formula, space group, case, theory, remark, result
ordered Cd0.5Zn0.5S, "P-4m2, No. 115", "+1.6% (110) biaxial strain, out-of-plane dimension fixed", HSE06@PBE, -, calculated smallest direct gap 2.348 eV
CsLaCdTe3, Cmcm, "+1.5% uniaxial strain along [100], other dimensions held", B3LYP, -, calculated band gap 2.86 eV
Hf2TiO5, "Cmc2_1, No. 36", under 8 GPa, HSE06, -, net magnetic moment 0.25 μB per atom
TiNbN, "P4/nmm, No. 129", -, HSE06, -, bulk modulus 241 GPa
Ir3Co, "Imm2, No. 44", magnetic moments in a 120° spiral, HSE06, doubtful, energy relative to the parallel start 5.858 meV per Co atom
Ir4BSi, "C2/m, No. 12", -, RPA@r2SCAN, -, formation energy -0.16 eV per atom
CoPt2Ni5, "I4/mmm, No. 139", +0.75% [001] uniaxial strain, LDA, -, density of states within about 0.2 eV of the Fermi level 1.456 states/eV per atom; spin polarisation near the Fermi level -62.99 %; largest spin moment on one atom 1.812 μB
RuO3, "R-3c, No. 167", -, r2SCAN, -, calculated band gap 0.00 eV
C22H10Cl4N2, "P-1, No. 2", -, HSE06+D3(BJ), -, calculated band gap 2.08 eV
MgMnSe2, "P-4m2, No. 115", (001) in-plane biaxial strain of +1%, PBEsol, -, hole mass (harmonic mean over directions) 0.354 m_e; largest spin moment on one atom 4.280 μB; magnetocrystalline anisotropy (positive for an easy axis) 0.028 meV/atom; magnetocrystalline anisotropy per volume (positive for an easy axis) 0.178 MJ/m³; orbital moment of the most magnetic element 0.012 μB; energy relative to the unstrained cell 0.588 meV/atom
YSbO4, I41/amd, -, PBEsol, -, static dielectric constant 12.4
La4AlSbSe2, "P2/m, No. 10", -, r2SCAN, -, formation energy -1.54 eV per atom